Computed values

HfSiO4 on Si(001), O atom (bonded to 2 Si at 1.64 Å with an angle of 144°; 4.1 Å from the defect's centre; 0.1 Å into the Si from the interface) at a Si dangling bond (backed by three Si) (charge 0; spin moment 1 μB; 0.6 Å into the Si from the interface) in a stack by PBEsol ΔSCF on HSE06 geometries (remark: atoms' shifts narrowly missed their lab check; one small model of the interface; includes this model's interface dipole) => O 1s binding energy shift due to initial-state effects, relative to the line averaged over the interior of the amorphous HfSiO₄ before the defect is introduced 0.16 eV, total minus initial-state O 1s BE shift, both measured from the mean line inside the amorphous HfSiO₄ with the defect absent -0.51 eV
C-doped GaAs (F-43m, 6.25% of As sites substituted, 1.4×10²¹ cm⁻³), periodic neutral impurities, r2SCAN lattice of the undoped host by r²SCAN => mean linear eigenstrain of the cell -1.218 %, linear lattice strain per unit dopant concentration -8.87 Å^3
gas-phase reaction Ti(NHEt)(NMe2)3 → TiH(NMe2)3 + HN=CHMe by transition-state theory on ωB97M-V//PBE0-D3(BJ) (remark: not checked against measurements; the saddle lies below the separated products) => common logarithm of the unimolecular rate coefficient in the high-pressure limit (s⁻¹), 200 °C -7.0, common logarithm of the unimolecular rate coefficient in the high-pressure limit (s⁻¹), 300 °C -3.5, common logarithm of the unimolecular rate coefficient in the high-pressure limit (s⁻¹), 400 °C -1.1
loss of N(CH₃)₂ from surface-bound AlH(N(CH₃)₂), giving AlH* + N(CH₃)₂*, on Al/Sc-terminated Al₃Sc(111) by rev-vdW-DF2 (remark: this method missed its lab check) => activation energy from the adsorbed reactant 1.24 eV
reaction cyclo[C(CH₂CH₃)CH₂CH₂CH₂CH]* → cyclo[C(CH₂CH₃)CH₂CH₂CHCH]* + H* on Al-terminated RuAl(100) by RPBE//rev-vdW-DF2 (remark: the reactant is unbound in this method, so this means little) => activation energy from the adsorbed reactant 0.94 eV
elementary step SiBr₂I₂* + * → SiBr₂I* + I* on Mo₃Si(110) with Si termination by harmonic transition-state theory on optB88-vdW//rev-vdW-DF2 (remark: the same calculation in rev-vdW-DF2 missed its lab check on barriers; the barrier may be too low, as DFT didn't follow the whole path; the saddle is mainly another motion than the bond's breaking) => base-10 logarithm of the forward reaction rate constant in s⁻¹ at 200 °C 9.2, base-10 logarithm of the forward reaction rate constant in s⁻¹ at 300 °C 9.8, base-10 logarithm of the forward reaction rate constant in s⁻¹ at 400 °C 10.2, lg(k_rev/s⁻¹) at 300 °C, site-normalised, unit coverages 5.2, log10 of the reaction probability per gas-surface collision at 300 °C 0.0
methyl-functionalized amorphous SiO₂ (model of SiOCH) with 2.8 Si-CH₃/nm² and 1.4 OH/nm², tris(dimethylamino)silane adsorbed, supercell area of 1.45 nm² by transition-state theory on rev-vdW-DF2//r2SCAN+rVV10 (remark: not checked against measurements; one patch of a glass that a learned potential made; the slab may have a lower form) => Arrhenius desorption activation energy of the intact molecule at 250 °C 0.71 eV, log10 of the rate constant for non-dissociative desorption in s⁻¹ at 150 °C 10.0, log10 of the rate constant for non-dissociative desorption in s⁻¹ at 250 °C 11.6, log10 of the rate constant for non-dissociative desorption in s⁻¹ at 350 °C 12.7
clean GaN(101̄0) with one In atom substituted at the nearest same-type surface site not bonded to the reaction site, reaction Ga(CH3)3(g) → Ga(CH3)2* + CH3* (dissociative adsorption; Ga(CH3)2 goes to the N atom and CH3 to the Ga atom) at two bonded surface atoms (bare Ga and bare N), surface supercell of 1.32 nm² by rev-vdW-DF2//r2SCAN+rVV10 (remark: not checked against measurements) => reactant adsorption energy (negative if bound) -1.37 eV, energy change on going from the separated reactants to the product -2.23 eV
amorphous indium gallium zinc oxide with an atomic ratio of In:Ga:Zn = 1:2:1, Zn atom (bonded to 4 O at 1.93 to 2.04 Å), sample 1, generated by quenching, no defect introduced by r²SCAN (remark: such values missed their lab check; a learned potential made the glass) => C_Q (e²qQ/h) of ⁶⁷Zn 33.7 MHz, electric field gradient asymmetry parameter 0.25
Ru(dmbd)(CO)₂* on a-TiO₂ (4.1 OH per nm²), formed via Ru(dmbd)(CO)₃ → Ru(dmbd)(CO)₂* + CO, reaction Ru(dmbd)(CO)2* + H2 → Ru(dmbd)(CO)(H2)* + CO, 1.46 nm² supercell, gas pressure 10 Pa by transition-state theory on rev-vdW-DF2//r2SCAN+rVV10 (remark: not checked against measurements; one patch of a glass that a learned potential made; the ligand could probably leave far faster unaided; with estimated vibrations) => log10 of the net turnover frequency in s⁻¹ at 150 °C, neglecting competing reactions -14.6, log10 of the net turnover frequency in s⁻¹ at 250 °C, neglecting competing reactions -10.7, log10 of the net turnover frequency in s⁻¹ at 350 °C, neglecting competing reactions -8.1, log10 of the net turnover frequency in s⁻¹ at 450 °C, neglecting competing reactions -6.2
free-standing (1̄11) slab of monoclinic (P21/c) Hf₀.₅Zr₀.₅O₂ with 5 cation layers, Hf/Zr alternating plane by plane, 1×2 in-plane cell, unpassivated by PBEsol on r2SCAN+rVV10 geometries (remark: not checked against measurements) => surface formation energy (mean of both faces) 1.13 J/m², energy measured from that of the bulk P21/c monoclinic structure 309.1 meV per cation, absolute electrostatic potential energy difference between the vacuum regions on either side of the slab 0.00 eV
amorphous indium gallium zinc oxide with an atomic ratio of In:Ga:Zn = 4:2:3, O atom (of a hydroxyl; neighbours In at 2.26 Å (which has 5 O), In at 2.27 Å (6 O), In at 2.31 Å (4 O); H at 0.997 Å; 1.0 Å from the defect) at an O vacancy holding two H (charge +2; as one H on metal and a hydroxyl; the missing O was bonded to 3 In; nearest metals In at 2.0 Å, In at 2.2 Å, In at 2.2 Å, Ga at 3.0 Å and Zn at 3.1 Å) by HSE06 on r2SCAN geometries (remark: such values missed their lab check; a learned potential made the glass) => ¹⁷O NMR quadrupolar coupling parameter C_Q -4.11 MHz, electric field gradient asymmetry parameter 0.53
HI* + O* → OH* + I* on NiSi₂ (111), Si-terminated surface by r2SCAN+rVV10//rev-vdW-DF2 (remark: the same calculation in rev-vdW-DF2 missed its lab check; the path may rise further; only an estimate, as no saddle converged) => Ea relative to separately adsorbed reactants 0.09 eV
gas-phase reaction Si(NMe2)3(OEt) → Si(NMe2)2(OEt) + NMe2 by CCSD(T)//PBE0-D3(BJ) (remark: not checked against measurements) => BDE at 298 K 423.2 kJ/mol
OH-terminated amorphous HfO₂ (6.7 OH nm⁻²), tetrakis(ethylmethylamido)hafnium adsorbed on a full inhibitor layer of butylphosphonic acid (bound by BuPO3H2 + OH* → PC4H10O3* + H2O; 3.3 per nm²), 1.19 nm² supercell, gas pressure 10 Pa by transition-state theory on optB88-vdW//r2SCAN+rVV10 (remark: not checked against measurements; one patch of a glass that a learned potential made; with estimated vibrations) => lg θeq for molecular adsorption at 250 °C, with no reactions considered -6.8
gas-phase ion-pair formation e⁻ + tBuI → CH3CICH3⁺ + CH3⁻ + e⁻, parent molecule: tert-butyl iodide by CCSD(T)//ωB97X-D3(BJ) (remark: not checked against measurements) => thermodynamic threshold energy at 0 K 10.81 eV
amorphous indium gallium zinc oxide with an atomic ratio of In:Ga:Zn = 2:1:1, In atom (bonded to 6 O; 3.56 Å from the defect) at an O vacancy holding one H (charge -1; as H on metal; the missing O was bonded to 3 In and 1 Zn; nearest metals Zn at 1.8 Å, In at 2.2 Å, In at 2.7 Å, In at 2.8 Å and In at 3.4 Å) by r²SCAN (remark: not checked against measurements; a learned potential made the glass; it may ionize in a larger cell; metals trap two of the electrons, and in HSE06 such forms are almost never as stable as charge +1; without the cell's charged background, about 0.2 eV higher per unit of positive charge; with the core hole its sign may differ) => In 1s binding energy shift without final-state effects, relative to the In average in the defect-free film -0.48 eV, defect-induced initial-state shift in the In 1s binding energy of the same atom -0.04 eV
the gas-phase dissociative electron attachment e⁻ + SiHBrI → SiBrI⁻ + H by ωB97M-V//ωB97X-D3(BJ) (remark: not checked against measurements) => thermodynamic threshold energy at 0 K 0.41 eV
bare TiN(100), C atom (bonded to 3 C, and to Ti of the surface) of intact adsorbed benzaldehyde, coverage 0.86 per nm² by r2SCAN ΔSCF on r2SCAN+rVV10 geometries (remark: not checked against measurements) => core-level C 1s binding-energy shift (relative to C bonded to 3 C in gaseous benzaldehyde, after adding the adsorbate-free surface's work function) -2.98 eV, initial-state part of the C 1s shift (relative to C bonded to 3 C in gaseous benzaldehyde, after adding the adsorbate-free surface's work function) -0.55 eV, final-state (screening) part of the C 1s shift (relative to C bonded to 3 C in gaseous benzaldehyde, after adding the adsorbate-free surface's work function) -2.43 eV
C at the coincidence interface of Mo(110) with Al-terminated α-Al2O3(0001), one solute atom per 0.77 nm², matched at 11:4 surface cells, rotated by 7.1°, Al2O3 strained by 2.4% and -3.9% by PBEsol (remark: not checked against measurements; an idealized interface, with no sites tried inside the Al2O3; the cell's two interfaces act on each other across the thin layer) => segregation energy at the most stable site, relative to an interstitial site in bulk Mo (negative = favorable segregation) -1.80 eV
bare Ru(0001), surface Ru atom (bonded to 9 Ru, and to Cl and Si of the adsorbate; level with the adsorbate-free surface's top heavy atom) beside intact adsorbed SiCl2, coverage 0.99 per nm² by PBEsol ΔSCF on r2SCAN+rVV10 geometries (remark: its lab check passed, but had no case like this; at best metastable, as a reacted form is lower) => Ru 3d5/2 BE (vs. EF, one-point calibration to experiment) 279.79 eV, Ru 3d5/2 CLS relative to the substrate component -0.20 eV
chlorine adatom layer on the CoSi(100) surface exposing both cobalt and silicon, A = 1.17 nm² by optB88-vdW//rev-vdW-DF2 (remark: not checked against measurements; the surface itself rearranges) => mean formation energy per adsorbate at 8.5 per nm², against Cl₂(g) -1.73 eV, mean formation energy per adsorbate at 10.2 per nm², against Cl₂(g) -1.54 eV, mean formation energy per adsorbate at 11.1 per nm², against Cl₂(g) -1.42 eV, mean formation energy per adsorbate at 13.7 per nm², against Cl₂(g) -1.12 eV
hexagonal moly disilicide, interstitial sodium atom (Naᵢ) by DD-RSH-CAM (remark: the carriers may be the host's own; a lower state may be missing; a further charge may be stable; this method missed its lab check) => most positive stable charge 1 e, lowest stable charge state 0.00 e
gas-phase reaction BaCp2 → BaCp + Cp by PBE0-D3(BJ) => min. d(Ba-C) to the dissociating ligand, reactant structure 2.909 Å, largest Ba-C separation between the centre and the leaving ligand in the reactant 2.955 Å, total bond order to the leaving ligand (Wiberg-Mayer analysis) 0.38, net Bader charge on the leaving group in the reactant -0.73 e, unrelaxed electronic dissociation energy 393 kJ/mol